DFT results

Calculations on Sn2GaFe3 (P6/mmm) with BEEF-vdW yield an E_f of -0.03 eV per atom.

With r²SCAN+SOC, we obtain for ZnLa (Pm-3m) (constrained to the LuZn lattice) a density of states within about 0.2 eV of the Fermi energy of 0.807 states/eV per atom and a mean Fermi velocity ⟨v_F⟩ of 5.602 10⁵ m/s.